{"compound": "TiW(110) [bcc (110)]/ScNiBi(110) interface", "method": "r2SCAN+rVV10", "shortest distance across [Å]": 2.55, "interface dipole [eV]": 0.967}